Simulation summary

cubic gallium arsenide, Ta in an interstitial position, charge +1, spin 1, about C3v symmetry, nucleus: As with 4 Ga at 2.45 to 2.59 Å and 1 Ta at 2.89 Å, 2.89 Å from the atom with the most spin, mean of 3 alike by DD-PBE0 on HSE06 geometries (remark: the isotropic part lacks core polarization) -> Fermi contact hyperfine constant of ⁷⁵As -13.0 MHz, axial hyperfine interaction parameter b for ⁷⁵As (where A∥ = a + 2b) 7.38 MHz